Calculated properties

Pt4CuAl7 (space group #160), Cu_Al× (site 1 of 7), 48-atom cell, from the pure elements / AM05 (remark: doubtful: it includes the strain energy of another functional's geometry) / formation energy 1.52 eV